Computed values

HSE06 hybrid DFT run on Y₃Se₂ [R3̄c, No. 167] finished: electronic density of states near the Fermi level (within about 0.2 eV) = 0.628 states/eV per atom
HISS run on AgCu₅ (010) [Amm2, No. 38], film thickness 5.3 Å (remark: doubtful) finished: electronic density of states near the Fermi level (within about 0.2 eV) = 0.323 states/eV per atom
HSE06 hybrid DFT run on Sr6Pt2Au [P-31m], (11-20) surface, 3.7 Å film finished: electronic density of states near the Fermi level (within about 0.2 eV) = 0.488 states/eV per atom
DFT (PBEsol) run on Mg3Ag3Zn2 [Immm], (010) surface, 11.2 Å film (remark: doubtful) finished: electronic density of states near the Fermi level (within about 0.2 eV) = 0.269 states/eV per atom